DFT results

Compound, Symmetry, Case, Functional, Remark, Result
amorphous InGaZnO4, -, "In atom (neighbours O at 2.08, 2.10, 2.13, 2.15 and 2.16 Å; nearest metal Zn at 2.94 Å; 4.05 Å from the defect) at interstitial H (charge 0; as H on metal; nearest metals Zn at 1.6 Å, In at 2.0 Å, Zn at 2.5 Å, Zn at 2.7 Å and Ga at 3.0 Å)", r²SCAN, a learned potential made the glass; the structure isn't a minimum in HSE06; this form is never the stable one in HSE06, local s spin magnetization inside the PAW sphere -0.001 electrons; p-electron spin moment of the atom within its PAW sphere 0.000 electrons; d-projected spin population within the atomic PAW sphere 0.001 electrons
alpha-quartz SiO₂, P3₂21, "Pd substituting for Si (Pd_Si), charge-state-specific ground-state geometry", DD-r²SCAN, the supercell may bias an open shell's anisotropy; not checked against measurements, "lowest eigenvalue of the elastic dipole tensor in charge state -1, with the Fermi level at the VBM (positive for lattice expansion) 1.5 eV; middle of the three eigenvalues of the elastic dipole P, charge state q = -1, Fermi level pinned at the VBM, P > 0 for expansion 2.1 eV; largest principal elastic dipole component, q = -1, Fermi level referenced to and set at the VBM (positive sign for lattice dilation) 8.2 eV"